Calculated properties

HSE06 run on VS2, ultrathin sheet, +1.2% biaxial strain in its plane (remark: doubtful) finished: largest spin moment on one atom = 1.226 μB
PBEsol run on MgZrRuIn [P4mm], +3% uniaxial strain along [110] finished: density of states within about 0.2 eV of the Fermi level = 0.471 states/eV per atom, mean Fermi velocity = 4.365 10⁵ m/s, energy relative to the unstrained cell = 6.283 meV/atom, uniaxial stress, positive in tension = 3.648 GPa
HSE06 run on Zr4HfO10 [Immm, No. 71], at 6 GPa finished: calculated smallest direct gap = 5.210 eV
WC run on PtCu6 [R-3m], at 10 GPa finished: density of states within about 0.2 eV of the Fermi level = 0.308 states/eV per atom
PBE0@PBE run on Cs2PNO6 [Pm, No. 6], -2% biaxial strain in the (100) plane finished: calculated band gap = 5.9 eV
r2SCAN+rVV10+SOC run on NbMoSe4 [Cm, No. 8] finished: density of states within about 0.2 eV of the Fermi level = 0.512 states/eV per atom
r²SCAN run on Pd3PtGe2Si2 [Pm, No. 6], +0.5% uniaxial strain along [100] finished: calculated band gap = 0.0 eV
PBE run on Pb3Si5 [P3m1, No. 156] finished: density of states within about 0.2 eV of the Fermi level = 0.252 states/eV per atom
PBEsol run on Hf2ZrSi3O12 [P1] finished: energy of formation = -3.1 eV/atom
PBE run on Zn2Hg3SeTe4 [Imm2, No. 44] finished: volume = 32 Å³/atom
PBE run on Pb2SeTe [P4/mmm], -0.75% uniaxial strain along [110] finished: mean transverse strain = 0.052 %
MACE-MPA-0+D3(BJ) (machine-learned potential) run on In2AlAs3 [Cc, No. 9] finished: volume = 26 Å³/atom
LDA run on Mo2Se3Te [P3m1, No. 156] (remark: doubtful: it includes the strain energy of another functional's geometry) finished: energy of formation = -0.6 eV/atom
LDA run on InBAl2As4 [Pm, No. 6], -2.4% uniaxial strain along [100], other dimensions held (remark: doubtful) finished: mean electron mass = 0.39 m_e
PET-MAD-S 1.6 (machine-learned potential) run on MgZnTe2 [R3m, No. 160] (remark: without LO-TO splitting) finished: top optical phonon = 272 cm-1
PBEsol run on L12 Ni3Mn finished: bulk modulus = 207 GPa
GW (G0W0@PBE) run on MgZnO2 [P3m1, No. 156] finished: calculated band gap = 3.2 eV; vs expt.: Mg0.5Zn0.5O (alloy): band gap 4.5 eV (film, metastable solid solution)
HSE06@PBE run on Mg2SnGeO6 [R3, No. 146] finished: calculated band gap = 4.9 eV
WC run on LiCa2ReO6 [Fm-3m, No. 225] finished: calculated band gap = 1.7 eV
r²SCAN run on NiAs-type AlAs [P63/mmc] finished: density = 4.679 g/cm³, mean distance to the nearest neighbour = 2.625 Å, lattice constant a = 3.750 Å, lattice constant c = 5.940 Å, shortest distance from Al to another atom = 2.625 Å; vs expt.: AlAs (cubic, F-43m): density 3.76 g/cm³ (300 K)
PW91 run on PTeAsSe2, sheet, +6% uniaxial strain in its plane, at right angles to a shortest lattice vector, other dimensions held (remark: doubtful) finished: electron affinity = 4.5 eV
PBE run on Ti3MoN2 [Imm2, No. 44], -3% biaxial strain in the (001) plane finished: longest distance from Mo to its first shell of neighbours = 2.089 Å, strain normal to the (001) plane = 2.395 %
HSE06 run on InAlAsSb [P3m1, No. 156], +1.5% biaxial strain in the (10-10) plane (remark: doubtful: the step to a band edge, which was taken from another method's bands, may not hold here) finished: calculated band gap = 0.4 eV
PBE run on magnetite (Fe3O4) [Fd-3m, No. 227], at 6 GPa finished: density of states within about 0.4 eV of the Fermi level = 0.442 states/eV per atom, spin polarisation near the Fermi level = -72.49 %, largest spin moment on one atom = 3.325 μB; vs expt.: Fe3O4 (Fd-3m) at ambient pressure: ordered moment 3.82 μB (for Fe, A site, polarized neutron diffraction)